substitutional Cl at the O site in low-density amorphous InGaZnO4 (ρ = 5.53 g/cm³), O site with d(O–Ga) = 1.86 Å, d(O–Zn) = 1.96 Å, d(O–In) = 2.11 Å in the defect-free cell
functional: r²SCAN
remark: a learned potential made the glass; not checked against measurements; one site in one model
reaction energy of filling the O vacancy (negative if favourable) (from ½Cl2, charge 0 when empty and +1 when filled, Fermi level at the conduction band minimum): -2.72 eV
reaction energy of filling the O vacancy (negative if favourable) (from ½Cl2, charge +2 when empty and +1 when filled, Fermi level at the conduction band minimum): -2.49 eV